{"compound": "thermal ALD of Rh on Rh(100) using Rh(CH2CHCH2)(CO)2 and O2", "system": "doses: 10 Pa for 2 s then 100 Pa for 10 s, with 5 s purges", "method": "a mean-field microkinetic model on optB88-vdW//rev-vdW-DF2 (worse than guessing on published processes)", "remark": "this model missed its lab check; the model has no sink for the precursor's carbon, so any that stays limits growth; no sign that the precursor is stable; saturation is unsure, as dense layers rebuild the surface", "upper temperature limit of the ALD window (scanned from 50 to 400 °C) [°C]": 400}